DFT results

MACE-MPA-0 (machine-learned potential) gives a neutral N vacancy (site 2 of 5) in GaAl4N5 in Cm (50-atom cell, from the pure elements) an energy of formation of 4.02 eV.

HSE06 gives monoclinic FeSb2F8 in C2/m a magnetic moment of 0.36 μ_B/atom.

AM05 gives a neutral Zn antisite on the Ti site (Zn_Ti) in tetragonal HfTiZnGa in I-4m2 (32-atom cell) a density of states within about 0.4 eV of the Fermi energy of 0.715 states/eV per atom.

PBEsol gives the tetragonal Hf3Mn2Pd (101) surface in P4/mmm (9.0 Å film) a calculated band gap of 0.00 eV.